First-principles data

polar orthorhombic hafnium oxide [Pca2₁], Si on the Hf site (SiHf), charge -1, spin 1/2, about C1 symmetry, nucleus: O with 3 Hf at 2.08 to 2.14 Å, 2.6 Å from the atom with the most spin by DD-PBE0 on HSE06 geometries (remark: the electron may be partly the host's own) → isotropic hyperfine parameter a for ¹⁷O -49.0 MHz, b(¹⁷O) in A∥ = a + 2b -5.10 MHz, e²qQ/h for ¹⁷O -1.22 MHz, ∫(ρ↑ − ρ↓) dV over the atom's Voronoi cell 0.051 electrons
beta-Ga2O3 [C2/m], P on O's site, charge +2, spin 1/2, on the O site with 3 Ga at a mean 1.91 Å, about C1 symmetry, nucleus: O with 1 P at 1.64 Å and 2 Ga at 1.95 to 2.23 Å, 1.64 Å from the atom with the most spin by DFT-HSE06 (remark: this charge is never the stable one) → isotropic hyperfine parameter a for ¹⁷O -11.5 MHz, b(¹⁷O) in A∥ = a + 2b -16.1 MHz, e²qQ/h for ¹⁷O -5.84 MHz, EFG asymmetry parameter η 0.63, ∫(ρ↑ − ρ↓) dV over the atom's Voronoi cell 0.089 electrons, net s-electron spin within the atom's projector augmented-wave sphere 0.002 electrons
alpha-quartz silica [P3₂21], F on the O site adjacent to an interstitial F atom (F_O–Fᵢ), charge -1, spin 1/2, about C1 symmetry, nucleus: O with 2 Si at 1.60 to 1.63 Å, 1.63 Å from the atom with the most spin by DD-PBE0 on HSE06 geometries (remark: this charge is never the stable one) → isotropic hyperfine parameter a for ¹⁷O -43.7 MHz, b(¹⁷O) in A∥ = a + 2b -4.39 MHz, e²qQ/h for ¹⁷O -5.45 MHz, ∫(ρ↑ − ρ↓) dV over the atom's Voronoi cell 0.027 electrons
sapphire (alumina), Cl on the O site adjacent to an O vacancy defect (ClO–VO), charge 0, spin 1/2, about C1 symmetry, nucleus: O with 4 Al at 1.82 to 2.04 Å, 3.31 Å from the atom with the most spin by DD-PBE0 on HSE06 geometries → isotropic hyperfine parameter a for ¹⁷O -49.1 MHz, b(¹⁷O) in A∥ = a + 2b -5.19 MHz, e²qQ/h for ¹⁷O 2.79 MHz, ∫(ρ↑ − ρ↓) dV over the atom's Voronoi cell 0.043 electrons
bixbyite In2O3 [Ia-3], Y on In's site, charge +1, spin 1/2, on the In site with 6 O at a mean 2.19 Å, about C2 symmetry, nucleus: O with 3 In at 2.15 to 2.26 Å, with the most spin, mean of 2 alike by PBEsol on HSE06 geometries → isotropic hyperfine parameter a for ¹⁷O -22.5 MHz, b(¹⁷O) in A∥ = a + 2b -55.6 MHz, e²qQ/h for ¹⁷O -5.08 MHz, ∫(ρ↑ − ρ↓) dV over the atom's Voronoi cell 0.365 electrons
baddeleyite (zirconia), interstitial N atom (Nᵢ), charge -2, spin 1/2, about C1 symmetry, nucleus: O with 4 Zr at 2.09 to 2.87 Å, 2.42 Å from the atom with the most spin by PBEsol on HSE06 geometries (remark: this charge is never the stable one) → isotropic hyperfine parameter a for ¹⁷O -0.55 MHz, b(¹⁷O) in A∥ = a + 2b -3.44 MHz, e²qQ/h for ¹⁷O 1.52 MHz, ∫(ρ↑ − ρ↓) dV over the atom's Voronoi cell 0.023 electrons
β-Si3N4 [P63/m], O on N's site next to a vacancy of N, charge +1, spin 1/2, on the N site with 3 Si at a mean 1.73 Å and the N site with 3 Si at a mean 1.74 Å, about Cs symmetry, nucleus: O with 2 Si at 1.68 Å, part of the defect, 2.38 Å from the atom with the most spin by DD-PBE0 on HSE06 geometries (remark: this charge is never the stable one) → isotropic hyperfine parameter a for ¹⁷O -37.5 MHz, b(¹⁷O) in A∥ = a + 2b -4.05 MHz, e²qQ/h for ¹⁷O 5.13 MHz, ∫(ρ↑ − ρ↓) dV over the atom's Voronoi cell 0.037 electrons
cubic yttrium oxide [Ia-3], O vacancy defect adjacent to an O vacancy defect (VO–VO), charge -1, spin 1/2, about C2 symmetry, nucleus: O with 4 Y at 2.22 to 2.30 Å, 4.54 Å from the atom with the most spin, mean of 2 alike by DD-PBE0 on HSE06 geometries → isotropic hyperfine parameter a for ¹⁷O -6.51 MHz, b(¹⁷O) in A∥ = a + 2b -1.53 MHz, e²qQ/h for ¹⁷O -1.02 MHz, ∫(ρ↑ − ρ↓) dV over the atom's Voronoi cell 0.032 electrons